DFT results

Formula  Symmetry  Case  Method  Remark  Result  expt.
hexagonal-diamond Ge  -  Al_Ge, 3.12% Al-doped, under +2.4% (0001) epitaxial strain  DFT-PBEsol  -  lattice parameter a 4.102 Å; c lattice constant 6.580 Å; average of the 4 shortest interatomic distances from the doping site 2.500 Å; relative change in volume per atom 0.316 %  -
Bi2Sb4Se6Te3  C2/m  2D slab, 1L nanosheet  PBE+D3  -  ionization potential 5.42 eV  -
Lu2LaIn5Ga4  Pmm2  neutral La_In (site 5 of 5), 24 atoms per supercell  DFT-PBEsol  -  average nearest-neighbor outward relaxation at the defect site 0.056 Å; maximum host-atom displacement Δr_max 0.307 Å  -
3C-SiC  -  Al_Si, 1 of 27 replaced  DFT-r2SCAN  doubtful: the moment doesn't fit the electron count, so bands are partly filled on this k-mesh  total spin moment ms of the cell 0.778 μB; largest local spin magnetic moment μ_spin 0.047 μB  -
(1 1 0)-oriented body-centered tetragonal ZnO surface  -  17.6-Å-thick slab  HSE06@PBE  -  E_vac − E_CBM 4.74 eV  ZnO (P63mc): electron affinity 4.2 eV (approximate)
Ni3Sn4  C2/m  (001) surface, 5.0 Å film  DFT-PBEsol  -  ⟨dNN⟩ 2.526 Å; geometric slab thickness excluding atomic radii 2.975 Å; shortest interatomic distance d_min 2.505 Å  -
rhombohedral SbI3  R-3  2D slab, 2-layer  PBE+D3(BJ)  -  E_vac − E_CBM 3.92 eV  -
Nb3CN2  P-6m2  neutral V_N, 24-atom cell, μi = μi(pure element)  PET-OMat-S (machine-learned potential)  -  defect formation enthalpy ΔHf 3.85 eV  -
NiAl  -  slab model of the (110) surface, ≈8 Å thick, Al → Pt substitution at the outermost Al sites  DFT-PBE  -  electronic DOS in a window of about ±0.2 eV centered on the Fermi energy 0.841 states/eV per atom  -
Ca4PSbI2  C2/m  -  PBE+D3(BJ)  -  V/N 31.1 Å^3/atom  -
(0 1 0)-oriented TiSi surface  Cmmm  4.1-Å-thick slab  PET-OMat-S (machine-learned potential)  -  surface energy per unit area 1.03 J m⁻²  -
Ni  Fm-3m  -  DFT-r2SCAN  -  net magnetic moment μ 0.72 μ_B/atom  saturation moment per atom 0.6 μB (fcc)